DFT results

When a Si dangling bond with three C neighbors and an added O atom near the polar 4H-SiC/SiO2 interface in model 3 (0.7 Å into the 4H-SiC from interface 1, the Si face, (0001), of 4H-SiC against SiO2) is calculated with DFT (r2SCAN) (remark: one site in one model; a lower structure may be missing; the same calculation in HSE06 missed its lab check), the ε(0/-1) − E_VBM, 4H-SiC is 0.37 eV.